At the r2SCAN+rVV10 level, the band of the bend of SiH bonded to three Si (4 modes per cell) at the reacting site before the step SiH3Cl(g) → SiH3* + Cl* (at two bonded surface atoms (bare Si and bare Si)) on otherwise H-covered Si(110) (1.3 nm² cell) shows a position of the band's lowest-lying mode in the harmonic approximation of 605 cm^-1 and a highest harmonic normal-mode frequency within the band of 642 cm^-1.